compound  symmetry  system  functional  elastic strain energy [meV/atom]  mean in-plane stress (negative in compression) [GPa]
rock-salt TlCl  Fm-3m  +1% biaxial strain in the (110) plane  AM05  0.629  0.293